Computed values

According to RPBE//r2SCAN+rVV10, the reaction Mg* + TiF4(g) → [1 Ti in Mg's place, with 2 F adsorbed]* + MgF2(g) at a top Mg atom (originally bonded to 5 O) on bare MgO(100) (1.41 nm² cell) (remark: not checked against measurements) has a ΔE of the conversion reaction of 1.35 eV.

According to RPBE//r2SCAN+rVV10, the reaction Al* + WCl6(g) → [1 W in Al's place, with 3 Cl adsorbed]* + AlCl3(g) at a top Al atom (originally bonded to 3 O) on clean α-Al$_2$O$_3$(0001) surface (surface unit cell of 1.37 nm²) (remark: not checked against measurements; the new atom lies far from the old one's site) has a ΔE of the conversion reaction of -4.23 eV.